the reaction C2* → 2 C* on Al-terminated NiAl(100); harmonic transition-state theory on optB88-vdW//rev-vdW-DF2 (remark: the same calculation in rev-vdW-DF2 missed its lab check on barriers; the saddle has no imaginary mode on a rigid slab); log10(kf/s⁻¹) at 200 °C -8.9; log10(kf/s⁻¹) at 300 °C -5.0; log10(kf/s⁻¹) at 400 °C -2.3; log10 of the reverse reaction rate per site in s⁻¹ at unit coverages and 300 °C -14.8
the reaction HCOOH* → CHOH* + O* on Ru(0001) precovered with 2.9 CH2CHCH2 per nm², 1.02 nm² cell; harmonic transition-state theory on rev-vdW-DF2 (remark: this method missed its lab check on clean surfaces' barriers); log10(kf/s⁻¹) at 200 °C 5.7; log10(kf/s⁻¹) at 300 °C 6.8; log10(kf/s⁻¹) at 400 °C 7.7
reaction Rh(CH2CHCHCH2)(Cp)* + O* → Rh(CH2CHCCH2)(Cp)* + OH* on Rh(211) precovered with 7.9 O per nm², supercell area of 1.78 nm²; harmonic transition-state theory on rev-vdW-DF2 (remark: this method missed its lab check on clean surfaces' barriers; the layer rearranges into a higher form than its reference, and a lower one may exist; the barrier may be too high, as the path starts above the reactants' lowest state; may be too fast, as any rise to the separated fragments isn't counted); log₁₀(k1/s⁻¹), forward step, per site with θ = 1 for each adsorbed reactant, T = 200 °C -1.8; log₁₀(k1/s⁻¹), forward step, per site with θ = 1 for each adsorbed reactant, T = 300 °C 0.9; log₁₀(k1/s⁻¹), forward step, per site with θ = 1 for each adsorbed reactant, T = 400 °C 2.7
decomposition of *Ir(CH2CHCH2)3 to *Ir(CH2CHCH2)2 and *CH2CHCH2 on NH-modified Ir(211) (NH coverage 7.7 nm⁻²), supercell area of 1.82 nm²; harmonic transition-state theory on r²SCAN+rVV10//rev-vdW-DF2 (remark: the same calculation in rev-vdW-DF2 missed its lab check on clean surfaces' barriers; may be too fast, as any rise to the separated fragments isn't counted); log10(kf/s⁻¹) at 200 °C 7.9; log10(kf/s⁻¹) at 300 °C 8.8; log10(kf/s⁻¹) at 400 °C 9.4; log10(reaction probability per collision from the gas) at 300 °C, site blocking by the layer ignored 0.0